Computed values

compound; space group; theory; result
Rb2YScS4; P-3m1; evGW@r2SCAN; theoretical energy gap 4.4 eV
CaAg2GaGe; I4mm; LDA+U; V/N 19 A^3/atom